Within PBEsol0, HfPtSi (space group F-43m, cubic) is found to have a calculated band gap of 2.6 eV.
tetrataenite (FeNi) ((001) plane strained biaxially by +2%) was studied in r2SCAN, where its calculated band gap equals 0.0 eV.
Within GW (G0W0 from PBE), SnGeSi2O8 (space group Pm, monoclinic) is found to have a calculated band gap of 4.0 eV.
Ga2AlB2N5 (space group Imm2, orthorhombic) ((001) plane strained biaxially by -1.2%) was studied in HSE06@PBE, where its calculated band gap equals 4.1 eV.